Calculated properties

Q: What does r²SCAN+rVV10 give for the reaction O(surface) + 2 HCl(g) → 2 Cl(surface) + H2O(g) on chlorine-modified α-Al₂O₃(0001) (2.9 O/nm² of the bare surface replaced, each by 2 Cl) (1.37 nm² cell) (remark: not checked against measurements)?
A: The mean ΔE_rxn from zero up to this coverage is -1.50 eV and the mean ΔE_rxn from 0.7 nm⁻² up to this coverage is -1.44 eV.